Computed values

D022 titanium trialuminide | DFT (PBE) (remark: doubtful: it includes the strain energy of another functional's geometry) | E_form: -0.39 eV atom⁻¹ [experiment: formation enthalpy = -34 kcal/mol]